DFT results

At the DFT-r2SCAN level, CuF6Sn (space group P-1) shows an effective mass of holes at 21° to the ab-plane normal of 5.3 mₑ and a m*_h,a of 25 mₑ.